PBEsol on HSE06 geometries run on diamond cubic Si (Fd-3m), Sb on Si's site next to interstitial Si, charge 0, spin 1/2, about Cs symmetry, nucleus: Si with 4 Si at 2.33 to 2.36 Å, 5.25 Å from the atom with the most spin, mean of 2 alike finished: spin density integrated over the atom's Voronoi cell = 0.013 electrons